Simulation summary

| crystal | space group | theory | theoretical E_g [eV] |
|---|---|---|---|
| In4Se5 | No. 57 | HSE | 2.30 |
| Co3Mn2Si | No. 65 | r²SCAN | 0.00 |